First-principles data

Within r²SCAN, the (010) surface of Sb1 Ti5 [Cmmm] (film 13.0 angstroms in thickness) is found to have a ⟨dNN⟩ of 2.833 angstrom, a geometric slab thickness excluding atomic radii of 10.79 angstrom and a shortest interatomic contact of 2.823 angstrom.
Within r²SCAN, the (100) surface of Co1 Sc5 [C2/m] (film 10.1 angstroms in thickness) is found to have a ⟨dNN⟩ of 2.745 angstrom, a geometric slab thickness excluding atomic radii of 8.277 angstrom and a shortest interatomic contact of 2.580 angstrom.
A (111) slab of Pd3 V1 (thickness of about 11 Å, with substitution of the outermost Pd by Zn) was studied in PBEsol, where its ⟨dNN⟩ equals 2.651 angstrom, its thickness between the outermost atoms equals 8.911 angstrom and its dNN between a substituted site and the rest of the film equals 2.703 angstrom.
Within r²SCAN, the (101) surface of O1 P1 Rh1 Y1 [P4/nmm] (film 10.5 angstroms in thickness) is found to have a ⟨dNN⟩ of 2.225 angstrom, a geometric slab thickness excluding atomic radii of 10.17 angstrom and a shortest interatomic contact of 2.171 angstrom.